Simulation summary

Crystal & System & Functional & Remark & Result \\
\hline
bare Co(0001) surface & C atom (bonded to H and 2 C, and to Co of the surface; one of 2 alike) of intact adsorbed RuCp2, coverage 1.19 per nm² & PBEsol ΔSCF on r2SCAN+rVV10 geometries & its lab check passed, but had no case like this; partly dissociated, with a bond stretched by over 18%; at best metastable, as a reacted form is lower & C 1s BE (vs. E$_F$, one-point calibration to experiment) 283.98 eV \\
o-Hf$_{0.5}$Zr$_{0.5}$O$_2$(100) on a-SiO$_2$ & O atom (bonded to 1 Si at 1.58 Å and 1 Hf at 2.00 Å with an angle of 125°; 3.7 Å from the defect's centre; 0.7 Å into the amorphous SiO2 from the interface) at an O vacancy with added 2 F (charge 0; 0.7 Å into the orthorhombic Hf0.5Zr0.5O2 from the interface) in a stack & r2SCAN ΔSCF on HSE06 geometries & atoms' shifts narrowly missed their lab check; one small model of the interface; the alloy is an ordered stand-in; includes this model's interface dipole & O 1s core-level shift vs. the average line in pristine orthorhombic Hf$_{0.5}$Zr$_{0.5}$O$_2$ -0.39 eV \\